Simulation summary

Task: estimate the AM05 result for PrH2 [Fm-3m].
Answer: energy of formation -0.60 eV per atom
As measured, it has a formation enthalpy of -200 kJ/mol (single crystal, 298 K).